DFT results

Formula	Case	Theory	Remark	Desorption energy of the volatile etch product [eV]
ScF3(100) at its fivefold site	reaction Sc(OH)* + 2 F* → Sc vacancy + ScF2(OH)(g) at a top Sc atom (originally bonded to 5 F), 1.62 nm² cell	ωB97M-V//r2SCAN+rVV10	not checked against measurements; includes a rearrangement of the surface; the vacancy's form may be peculiar to r2SCAN+rVV10	5.65